First-principles data

## SrMg$_{6}$Ga$_{2}$ [P4/mmm]
r2SCAN results
average volume per atom: 23.5 A^3/atom

## AlBN2 [Pmn21]
r2SCAN results
S-wave velocity of the polycrystalline material: 7.165 km s⁻¹
Debye temperature from elastic constants: 1180 K

## Sr$_{2}$Mn$_{2}$OTe$_{2}$F$_{2}$ [I4/mmm], uniaxial strain ∥ [110]: -1.5%, transverse dimensions constant
r²SCAN+rVV10 results
largest atomic spin magnetic moment: 4.103 μ_B
strain energy: 1.871 meV atom⁻¹
uniaxial stress (tension positive): -2.059 GPa

## Ti$_{2}$GaB$_{6}$ [R$\bar{3}$m]
r²SCAN+rVV10 results
average volume per atom: 8.7 A^3/atom

## RuSn$_{2}$ [I4/mcm], (110) in-plane biaxial strain of +2%, no out-of-plane cell relaxation
HISS results
computed bandgap energy: 0.00 eV

## BeZnGe$_{2}$As$_{4}$ [I$\bar{4}$], uniaxial strain ∥ [110]: +1%, transverse dimensions constant
HSE06 results
remark: without LO-TO splitting
ω$_{max}$(Γ): 507 cm⁻¹

## TaAlCu$_{4}$ [F$\bar{4}$3m]
PET-OMat-S (machine-learned potential) results
v$_{L}$ (polycrystal): 4.697 km s⁻¹
S-wave velocity of the polycrystalline material: 2.025 km s⁻¹
Debye temperature from elastic constants: 286.7 K

## α-VIr [Cmmm], -1.5% uniaxial strain along [100]
r2SCAN results
density of states within about 0.2 eV of the Fermi energy: 0.470 states/eV per atom
mean carrier speed at the Fermi energy: 3.201 10⁵ m/s
strain energy: 3.190 meV atom⁻¹
uniaxial stress (tension positive): -5.240 GPa